TaS2, sheet, two layers, turned 180°, S over a hollow / rev-vdW-DF2 / density of states within about 0.2 eV of the Fermi level 0.753 states/eV per atom / binding energy of the two layers 0.424 J/m²